Simulation summary

## orthorhombic vanadium tungsten sulfide (VWS4) in #38
r²SCAN+D3(BJ) results
remark: without LO-TO splitting
highest zone-center phonon: 449 cm⁻¹